Computed values

| compound | symmetry | system | method | result |
|---|---|---|---|---|
| tetragonal CaNiAsN(100) | P4/nmm, no. 129 | 3.7 Å slab | PBEsol+DMFT | largest persistent d-electron local moment in the paramagnet 0.011 μ_B; largest instantaneous d-shell magnetic moment 0.676 μ_B |
| trigonal HfTi3As2P2 | P3m1, no. 156 | - | HSE06 hybrid DFT | density of electronic states g(E) within roughly 0.4 eV on either side of the Fermi level 0.275 states/eV per atom |